crystal	space group	method	real part of the dielectric constant at a wavelength of 633 nm	dielectric loss factor ε″ at 633 nm wavelength
PdPtZn3Sn2	#194	r2SCAN	-8.8	18
Co2AlSi2	#164	r2SCAN	2.6	12
BaIn2Al2	#139	r2SCAN	0.59	29
ZrW5Mo6	#71	r2SCAN	-1.9	24
Ag7Zn2InSb2	#65	r2SCAN	-9.6	21
Pt2AgGe4	C2/m	r2SCAN	-9.5	17
Sr2IrPd3Ga4	#115	r2SCAN	-12	15
BaIrAl2	#166	r2SCAN	-2.2	11